Computed values

r²SCAN run on V_O defect in amorphous InGaZnO4 generated with a cooling rate of 270 K/ps, 168-atom sample no. 4 (remark: a learned potential made the glass; not checked against measurements; corrected for the glass's own relaxation) finished: long-range Em from the lowest-energy site in the +2 charge state = 1.77 eV